## baddeleyite (ZrO2), C_O defect, charge -1, spin 1/2, on the O site with 4 Zr at a mean 2.21 Å, about C1 symmetry, nucleus: Zr with 6 O at 2.07 to 2.32 Å and 1 C at 2.19 Å, 2.19 Å from the atom with the most spin
HSE06 results
remark: this charge is never the stable one; the isotropic part is numerically unsure by about 3 MHz; the isotropic part lacks core polarization
isotropic ⁹¹Zr hyperfine coupling a: -36.5 MHz

## Hf1 O4 Zr1 (Pc), V_O defect, polar orthorhombic phase, Hf and Zr in alternate (001) planes, charge +1, spin 1/2, on the O site with 1 Hf and 2 Zr at a mean 2.11 Å, about C1 symmetry, nucleus: Zr with 6 O at 2.10 to 2.22 Å, with the most spin
HSE06 results
remark: the isotropic part is numerically unsure by about 3 MHz; the isotropic part lacks core polarization
isotropic ⁹¹Zr hyperfine coupling a: -122 MHz